Calculated properties

Within DFT-LDA, RbGdO2 in R-3m is found to have a net spin moment of 1.75 Bohr magnetons per atom.
A sheet of VCl3 in C2/m (2 layers) was studied in r2SCAN+D3(BJ), where its net spin moment equals 0.50 Bohr magnetons per atom.
Cs2NiCl5 in I4mm was studied in PBEsol+SOC, where its net spin moment equals 0.12 Bohr magnetons per atom.
Within GGA-PBEsol, Fe2CrMn in Immm is found to have a net spin moment of 1.20 Bohr magnetons per atom.
A (110)-oriented surface of Hf5Fe4Cu in P4/mmm (thickness t = 8.7 Å) was studied in r²SCAN, where its net spin moment equals 0.29 Bohr magnetons per atom.
Within SCAN+rVV10, Co2NiGa in P4/mmm is found to have a net spin moment of 0.78 Bohr magnetons per atom.
Within r²SCAN, the (101) surface of Ti3IrCo2 in P4/mmm (8.4 Å film) is found to have a net spin moment of 0.33 Bohr magnetons per atom.
Within HSE, the (001) surface of CoTeO3 in Pnma (7.9 Å film) (remark: not the ground state) is found to have a net spin moment of 0.60 Bohr magnetons per atom.